Simulation summary

A Zn atom (bonded to 4 O; 3.67 Å from the defect) at an O vacancy holding one H (charge -1; as H on metal; the missing O was bonded to 2 Ga and 1 Zn; nearest metals Ga at 1.5 Å, Ga at 1.5 Å, Zn at 2.0 Å, Zn at 3.8 Å and In at 3.8 Å) in InGaZnO₄ with an amorphous structure was studied in HSE06 on r²SCAN geometries (remark: such values missed their lab check; a learned potential made the glass; metals trap two of the electrons, and in HSE06 such forms are almost never as stable as charge +1), where its ⁶⁷Zn quadrupole coupling C_Q (eQV_zz/h) equals 30.8 MHz.

Within ωB97M-V/SMD//B3LYP-D4 with no outer waters, [Sb(C₂H₃O₂)(OH)₅]⁻ dissolved in water (octahedral, singlet, ligand bound by 1 carboxyl O; ligand, in any protonation state: acetate) is found to have a Sb IAO atomic charge of 2.38 e, an intrinsic atomic orbital (IAO) charge of the acetato ligand of -0.61 e, an IAO group charge averaged over the hydroxide ligands of -0.56 e and a highest IAO charge on any H atom of 0.398 e.

One impact of a neutral 25 eV Kr atom on clean Si(100)-p(2×2) (buckled dimers) + 10.2 Cl/nm² (impinging along the normal, aimed 0.1 Å from the highest Si, with the line 1.85 Å from an Cl atom 1.0 Å over the top and 0.10 Å from an Si atom in the top level, surface at 0 K, at maximum projectile force) was studied in RPBE on r²SCAN geometries (remark: not checked against measurements; one trajectory, not a mean), where its potential energy with respect to the substrate at rest and the projectile at infinite separation equals 12.43 eV.

Within CCSD(T)//ωB97X-D3(BJ), the gas-phase dissociative ionization e⁻ + SiCpF3 → SiCpF2⁺ (rearranged) + F + 2 e⁻ (remark: not checked against measurements) is found to have a thermochemical reaction threshold ΔE(0 K) of 13.73 eV.